First-principles data

Au$_{3}$Ga$_{2}$Pd$_{3}$ in P-62m, no. 189 | r2SCAN | quadrupole coupling size (Au) 103 MHz | highest NQR line (Au) 52.4 MHz
Au$_{4}$Ge$_{2}$La in P4$_{2}$/mnm, no. 136 | r2SCAN | quadrupole coupling size (Au) 48.3 MHz | highest NQR line (Au) 27.5 MHz
Hg$_{2}$K$_{2}$O$_{6}$Te in C2/m, no. 12 | r2SCAN | quadrupole coupling size (Hg) 285 MHz | highest NQR line (Hg) 146 MHz
Ca$_{2}$IrPtZn in Imm2, no. 44 | r2SCAN | quadrupole coupling size (Ir) 629 MHz | highest NQR line (Ir) 326 MHz | field gradient Vzz (Pt) -40.2 ×10²¹ V/m² | field gradient's asymmetry (Pt) 0.46
Au$_{6}$CuZn$_{8}$ in R-3, no. 148 | r2SCAN | quadrupole coupling size (Au) 73.9 MHz | highest NQR line (Au) 38.2 MHz
CoPt$_{3}$V$_{2}$ in Cmmm, no. 65 | r2SCAN | quadrupole coupling size (Co) 10.3 MHz | highest NQR line (Co) 2.15 MHz
C$_{4}$H$_{12}$FNO$_{4}$Os in Aem2, no. 39 | r2SCAN+rVV10 | quadrupole coupling size (Os) 164 MHz | highest NQR line (Os) 84.7 MHz
TiIrZn3 in P21/m | r2SCAN | quadrupole coupling size (Ir) 302 MHz | highest NQR line (Ir) 152 MHz
AuCsSe in Cmcm, no. 63 | r2SCAN+rVV10 | quadrupole coupling size (Au) 660 MHz | highest NQR line (Au) 331 MHz
MgIrAsO6 in P-31c | r2SCAN | quadrupole coupling size (Ir) 119 MHz | highest NQR line (Ir) 59.3 MHz
EuHgRbSe$_{3}$ in Cmcm, no. 63 | r2SCAN+rVV10 | quadrupole coupling size (Hg) 173 MHz | highest NQR line (Hg) 87.9 MHz
ScIr2Zn in P4/mmm | r2SCAN | quadrupole coupling size (Ir) 267 MHz | highest NQR line (Ir) 152 MHz
NiPdPtAu in P4mm | r2SCAN | quadrupole coupling size (Au) 15.0 MHz | highest NQR line (Au) 7.51 MHz
AuCu$_{9}$Pd$_{2}$ in P4/mmm, no. 123 | r2SCAN | quadrupole coupling size (Au) 18.7 MHz | highest NQR line (Au) 9.33 MHz
CaHgO$_{2}$ in R-3m, no. 166 | r2SCAN | quadrupole coupling size (Hg) 735 MHz | highest NQR line (Hg) 367 MHz
AuBi$_{2}$Pd$_{2}$ in Immm, no. 71 | r2SCAN | quadrupole coupling size (Au) 199 MHz | highest NQR line (Au) 99.4 MHz | field gradient's asymmetry (Bi) 0.11
TiMn3Ir2Al2 in P-4m2 | r2SCAN | quadrupole coupling size (Ir) 154 MHz | highest NQR line (Ir) 77.0 MHz
IrLa$_{2}$SrY in P4/mmm, no. 123 | r2SCAN | quadrupole coupling size (La) 44.8 MHz | highest NQR line (La) 9.39 MHz | field gradient Vzz (Ir) -27.6 ×10²¹ V/m² | field gradient's asymmetry (Ir) 0.00
La$_{2}$SrY in R-3m, no. 166 | r2SCAN | quadrupole coupling size (La) 7.08 MHz | highest NQR line (La) 1.52 MHz | field gradient Vzz (Y) 3.01 ×10²¹ V/m²
Au$_{2}$CaGa in P6$_{3}$/mmc, no. 194 | r2SCAN | quadrupole coupling size (Au) 41.1 MHz | highest NQR line (Au) 20.5 MHz
Au$_{2}$BaO$_{4}$ in I4$_{1}$/a, no. 88 | r2SCAN | quadrupole coupling size (Au) 166 MHz | highest NQR line (Au) 85.2 MHz
Au$_{2}$Cu$_{2}$Zn$_{7}$ in C2/m, no. 12 | r2SCAN | quadrupole coupling size (Au) 170 MHz | highest NQR line (Au) 85.2 MHz
AuSrZn$_{3}$ in I4mm, no. 107 | r2SCAN | quadrupole coupling size (Au) 122 MHz | highest NQR line (Au) 61.2 MHz
BaIr2B2 in I4/mmm | r2SCAN | quadrupole coupling size (Ir) 663 MHz | highest NQR line (Ir) 331 MHz